{"formula": "Ta2W2Mo", "sg": "I4mm", "case": "+1% uniaxial strain along [100]", "xc": "r2SCAN meta-GGA", "remark": "without LO-TO splitting", "highest optical phonon frequency at Γ [cm^-1]": 248}
{"formula": "B19 MoRh", "case": "-1.2% uniaxial strain parallel to [010]", "xc": "HSE06 hybrid DFT", "lowest Γ-point phonon frequency excluding acoustic modes (imaginary reported as negative) [cm^-1]": -84.01}